Computed values

DFT-LDA predicts that Zn₅Au (space group F4̄3m) has a reflectivity R(λ = 589 nm) of 78.16 %, a refractive index at a wavelength of 589 nm of 2.701, a refractive index at a wavelength of 193 nm of 0.635 and an imaginary part of the refractive index at 193 nm of 1.808. ωB97X predicts that C₆H₁₀O₆ (space group C2) has a calculated smallest direct gap of 11.62 eV.